* wurtzite-stannite Cu2CdGeS4 [Pmn21]: HSE06 hybrid DFT E_f -0.5 eV/atom
* CsCl-type CsI [Pm-3m]: GGA-PBEsol static relative permittivity 8 [observed: static permittivity = 6.31]